With RPBE//rev-vdW-DF2, we obtain for RhCp(CO)2 adsorbed on Rh(111) precovered with 3.8 NH per nm² (periodic surface cell of 1.57 square nanometres) (remark: the same calculation in rev-vdW-DF2 missed its lab check on clean surfaces; it may split as it lands) a change in adsorption energy from the clean surface (positive if weaker) of 0.47 eV.
Calculations on H2 adsorbed on Ru(0001) precovered with 1.3 dmpd per nm² (1.59 nm² cell, dmpd: 2,4-dimethylpentadienyl) with r²SCAN+rVV10//rev-vdW-DF2 (remark: the same calculation in rev-vdW-DF2 missed its lab check on clean surfaces; it may split as it lands; the clean surface's cell may differ in width) yield a change in adsorption energy from the clean surface (positive if weaker) of 0.01 eV.
With RPBE//rev-vdW-DF2, we obtain for NH₃ on C₆H₆-precovered Mo(110) (1.7 C₆H₆/nm²) (periodic surface cell of 1.75 square nanometres) (remark: the same calculation in rev-vdW-DF2 missed its lab check on clean surfaces; the clean surface's cell may differ in width) a change in adsorption energy from the clean surface (positive if weaker) of 0.47 eV.
With RPBE//rev-vdW-DF2, we obtain for H₂ on (111)-oriented iridium with a preadsorbed MeCp density of 2.5 × 10¹⁴ cm⁻² (periodic surface cell of 1.61 square nanometres) (remark: the same calculation in rev-vdW-DF2 missed its lab check on clean surfaces; the clean surface's cell may differ in width) a change in adsorption energy from the clean surface (positive if weaker) of 0.00 eV.
With optB88-vdW//rev-vdW-DF2, we obtain for SiH2Cl adsorbed on Ni/Si-terminated NiSi(111) precovered with 1.9 acac per nm² (1.54 nm² cell, acac: acetylacetonate) (remark: the same calculation in rev-vdW-DF2 missed its lab check on clean surfaces; the clean surface's cell may differ in width) a change in adsorption energy from the clean surface (positive if weaker) of 0.25 eV.
Calculations on Cu(acac)2 adsorbed on Al-terminated θ-CuAl2(001) precovered with 1.6 acac per nm² (1.83 nm² cell, acac: acetylacetonate) with rev-vdW-DF2 (remark: this method missed its lab check on clean surfaces; the surface itself rearranges; the layer rearranges into a higher form than its reference, and a lower one may exist; it may split as it lands; a bond is so stretched that an adsorbate may be little more than its pieces) yield a change in adsorption energy from the clean surface (positive if weaker) of 0.32 eV.
With rev-vdW-DF2, we obtain for Al(CH3)3 adsorbed on Al/Ni-terminated NiAl(110) precovered with 1.2 acac per nm² (1.64 nm² cell, acac: acetylacetonate) (remark: this method missed its lab check on clean surfaces; the clean surface's cell may differ in width) a change in adsorption energy from the clean surface (positive if weaker) of -0.10 eV.
Calculations on HCl adsorbed on Si-terminated CoSi2(111) precovered with 2.0 Co(Cp) per nm² (1.49 nm² cell) with optB88-vdW//rev-vdW-DF2 (remark: the same calculation in rev-vdW-DF2 missed its lab check on clean surfaces; the clean surface's cell may differ in width) yield a change in adsorption energy from the clean surface (positive if weaker) of -0.40 eV.
Calculations on SiH3N(CH3)2 adsorbed on Ni-terminated δ-Ni2Si(100) (axes b < a < c) precovered with 1.3 iPr-amd per nm² (1.57 nm² cell, iPr-amd: N,N'-diisopropylacetamidinate) with rev-vdW-DF2 (remark: this method missed its lab check on clean surfaces; the surface itself rearranges; the layer rearranges into a higher form than its reference, and a lower one may exist; an adsorbed state may be short-lived; it may split as it lands; the clean surface's cell may differ in width) yield a change in adsorption energy from the clean surface (positive if weaker) of 0.57 eV.
With rev-vdW-DF2, we obtain for H₂ on Al/Sc-terminated Al₃Sc(111) at an initial Al adatom coverage of 13.8 × 10¹⁴ cm⁻² (periodic surface cell of 1.16 square nanometres) (remark: this method missed its lab check on clean surfaces; it binds differently on the clean surface) a change in adsorption energy from the clean surface (positive if weaker) of 0.23 eV.
With rev-vdW-DF2, we obtain for MoO₂Cl₂ adsorbed on the Cl-precovered (4.8 nm⁻²), Si-terminated (112) surface of tetragonal MoSi₂ (periodic surface cell of 1.24 square nanometres) (remark: this method missed its lab check on clean surfaces; the surface itself rearranges; the layer rearranges into a higher form than its reference, and a lower one may exist; an adsorbed state may be short-lived) a change in adsorption energy from the clean surface (positive if weaker) of 1.58 eV.